{"compound": "H_i near the Al2O3/Al0.25Ga0.75N(0001) interface", "system": "a-Al2O3 on Ga-face Al0.25Ga0.75N(0001), interface 1, 1.2 Å into the a-Al2O3, 1 O neighbours for q = +1, 1 Al for q = -1", "method": "HISS", "remark": "one site in one model; a metastable level in HSE06; the H stays a proton, with its electrons on the stack's own atoms; its depth differs with its charge; the same calculation in HSE06 missed its lab check", "thermodynamic charge-state transition energy (0/-1) from the valence band top of Al0.25Ga0.75N [eV]": 3.31}
{"compound": "N vacancy close to the Si3N4/Al0.25Ga0.75N interface for the two polar orientations of Al0.25Ga0.75N", "system": "3.3 Å inside Al0.25Ga0.75N from its N-polar (000-1) interface with Si3N4 (interface 2), bonded to 1 Al and 3 Ga", "method": "HISS", "remark": "one site in one model; the same calculation in HSE06 missed its lab check", "thermodynamic charge-state transition energy (+1/-1) from the valence band top of Al0.25Ga0.75N [eV]": 3.30}